Calculated properties

We ran HSE06 on r²SCAN geometries on a Zn atom (neighbours O at 1.89, 1.94, 2.11 and 2.13 Å; nearest metal Ga at 2.73 Å; 3.78 Å from the defect) at an O vacancy (charge +2; the missing O was bonded to 2 Ga and 1 Zn; nearest metals Ga at 1.9 Å, Zn at 1.9 Å, Ga at 2.0 Å, Zn at 3.2 Å and Zn at 3.3 Å) in amorphous InGaZnO₄ quenched at 3 K/ps (remark: such values missed their lab check; a learned potential made the glass) and found that its C_Q(⁶⁷Zn) is -27.9 MHz and its quadrupolar asymmetry is 0.76.